Compound & Space group & System & Theory & Remark & Result \\
\hline
Rh4BiP3S4 & P1 & P1 order with 42% unlike pairs & DFT-LDA & - & harmonic mean of the directional hole effective masses 0.446 mₑ \\
Sb2O2Se & Immm & - & hybrid DFT (HSE06) & doubtful & calculated E_gap 0.24 eV \\
Rh2Pt2Cu3 & C2/m & - & DFT (PBEsol) & - & bulk modulus B0 228 GPa \\
C16H24Cl2N2O4 & P-1 & -1% biaxial strain in the (001) plane & r2SCAN+D3(BJ)-ATM & - & energy relative to the unstrained structure 0.140 meV per atom; average in-plane normal stress (+ tensile, − compressive) -0.273 GPa \\
Ba2PbMoO6 & I4/m & - & DFT (r2SCAN) & - & harmonic mean of the directional hole effective masses 0.376 mₑ \\
SnHg2Zn3S6 & C2 & - & DFT (r2SCAN) & - & near-Fermi-level density of states (DOS, window half-width ≈ 0.4 eV) 0.126 states/eV per atom \\
ScTaRu & Pmmm & - & DFT-LDA & doubtful: it includes the strain energy of another functional's geometry & E_f -0.28 eV atom⁻¹ \\
Ta7W & Cmmm & -1% uniaxial strain along [100] & DFT (r2SCAN) & - & volume 17.8 Å³/atom \\
VFeIrNi & Pmmm & -1% biaxial strain in the (001) plane & DFT (PBEsol) & doubtful & magnetic moment per atom 0.38 Bohr magnetons per atom \\
Au5LaS4 & P-1 & - & DFT (r2SCAN) & - & E_f -0.64 eV atom⁻¹ \\
MoSbF6 & R-3 & - & hybrid DFT (HSE06) & doubtful: it relaxed to a cell whose proportions differ from the given one's by over 8% & maximum local spin moment 2.632 Bohr magnetons \\
AuCd-type NbPt & - & - & mBEEF & - & near-Fermi-level density of states (DOS, window half-width ≈ 0.2 eV) 0.841 states/eV per atom; ⟨vF⟩ 4.096 10⁵ m/s \\
Zn2Hg3S2Te3 & Cm & - & MACE-MPA-0 (machine-learned potential) & - & volume 29.8 Å³/atom \\
Gd2BiO2 & I4/mmm & +1% biaxial strain in the (001) plane & DFT (PBEsol) & - & out-of-plane strain ε⊥ for the (001) orientation -0.700 % \\
HgInPS & R3m & on the lattice of HgInPSe & DFT (PBEsol) & - & isotropic shear modulus μ (Hill approximation) 24.62 GPa; polycrystalline Young's modulus (Hill) 62.72 GPa; elastic constant C11 80.84 GPa; elastic constant C12 27.62 GPa; elastic constant C13 24.95 GPa; elastic constant C33 100.1 GPa \\
Cs2LuScS4 & R-3m & - & HSEsol & - & electron effective mass m* 0.47 mₑ \\